DFT results

We ran LAK on r²SCAN geometries on an In atom (bonded to 6 O at 2.10 to 2.56 Å) in amorphous InGaZnO4 (cooled at 270 K/ps) (defect-free, quenched sample 1) (remark: such values missed their lab check, which had only other elements; a learned potential made the glass) and found that its ¹¹⁵In quadrupolar coupling constant C_Q is 171 MHz.